First-principles data

amorphous InGaZnO4 (cooled at 3 K/ps), O atom (of a hydroxyl; neighbours In at 2.11 Å (which has 6 O), In at 2.14 Å (6 O); H at 0.980 Å; 0.98 Å from the defect) at interstitial H (charge +1; as a hydroxyl; nearest metals In at 2.6 Å, Zn at 2.6 Å, In at 2.6 Å, Ga at 2.7 Å and Zn at 2.9 Å); r2SCAN ΔSCF (remark: a learned potential made the glass; includes a lasting rearrangement of the glass; without the cell's charged background, about 0.2 eV higher per unit of positive charge); EB(O 1s) − ⟨EB(O 1s, defect-free film)⟩ 1.05 eV